DFT results

compound & space group & case & theory & theoretical band gap [eV] & experiment \\
\hline
CdHgZn$_2$S$_4$ & I$\bar{4}$2m & +2% axial strain along [001] at fixed cross-section & DFT-PBEsol & 0.86 & - \\
Pd$_5$PbAs & P4/mmm & - & AM05 & 0.00 & - \\
Nb$_2$FeIr & P4/mmm & - & DFT (LDA) & 0.00 & - \\
NaGaBi & C2/m & +2.4% shear deformation between [100] and [010] & DFT-HSE06 & 0.00 & - \\
tetragonal SFMO & P4/mmm & P4/mmm configuration, 33% heteroatomic pairs & DFT-HSE06 & 0.00 & Sr2FeMoO6 (double perovskite, P4/mmm): band gap = 0 eV (metallic, no gap) \\
MgCN$_2$ & R$\bar{3}$m & - & SCAN+rVV10 & 4.38 & - \\
C6H10S2 & P21/c & -1.5% biaxial strain in the (001) plane & HISS & 5.22 & - \\
IrSi & Pmmn & constrained to the NiSi lattice & MS-B86bl & 0.00 & - \\